Simulation summary

Q: What does r2SCAN give for Sc-site Cl at the commensurate Al3Sc(111)/TiN(111) heterointerface, Ti-terminated on the TiN side (one impurity atom per 0.87 nm², near-coincidence match of 1:4 surface cells, in-plane rotation 0°, misfit accommodated by straining TiN -3.4% and -3.4%) (remark: not checked against measurements; an idealized interface, with no sites tried inside the TiN)?
A: The energy change on moving the solute from a substitutional site in bulk Al3Sc to the most stable segregation site is -2.08 eV.

Q: What does r2SCAN give for chlorine on the aluminum sublattice at the (113)[1-10] symmetric tilt CSL boundary (Σ = 11) in the L1_2 phase of Al3Sc (solute on the most highly compressed Al site, 1.11 nm² of boundary per solute atom) (remark: not checked against measurements)?
A: The solute segregation energy, referenced to a substitutional site in bulk Al3Sc (negative values favour segregation) is -0.42 eV.

Q: What does r2SCAN give for Si substituting for Al at the coincidence interface of Al3Sc(111) with N-terminated WC-type TaN(0001) (substitutional at the Al site under greatest compression, 0.87 nm² per solute, 1:4 supercell matching, rotation 0°, in-plane strain in TaN of -1.6% and -1.6%) (remark: not checked against measurements; an idealized interface, with no sites tried inside the TaN)?
A: The solute segregation energy, referenced to a substitutional site in bulk Al3Sc (negative values favour segregation) is 1.27 eV.

Q: What does r2SCAN give for Cl substituting for Al at the coincidence interface of Al3Sc(111) with Ru(0001) (substituting for Al 3.3 Å from the interface plane, one solute atom per 0.87 nm², matched at 3:13 surface cells, rotated by 16.1°, Ru strained by 2.7% and 2.7%) (remark: not checked against measurements; an idealized interface, with no sites tried inside the Ru; the two sides sheared, so it depends on the coverage)?
A: The solute segregation energy, referenced to a substitutional site in bulk Al3Sc (negative values favour segregation) is -0.76 eV.

Task: estimate the RPBE result for Cl substituting for Al at the coincidence interface of Al3Sc(111) with Ti(0001) (one solute atom per 0.87 nm², matched at 1:4 surface cells, rotated by 0°, Ti strained by -1.6% and -1.6%) (remark: not checked against measurements; an idealized interface, with no sites tried inside the Ti).
Answer: energy change on moving the solute from a substitutional site in bulk Al3Sc to the most stable segregation site -1.00 eV

Q: What does r2SCAN give for Ti on the Al site at the coincidence interface between Al3Sc(111) and O-terminated α-quartz SiO2(0001) (substitutional at the Al site under greatest compression, 0.87 nm² per solute, 3:4 supercell matching, rotation 30°, in-plane strain in SiO2 of 1.7% and 1.7%) (remark: not checked against measurements; an idealized interface, with no sites tried inside the SiO2; the partner has distorted; a lower structure may exist)?
A: The solute segregation energy, referenced to a substitutional site in bulk Al3Sc (negative values favour segregation) is -0.57 eV.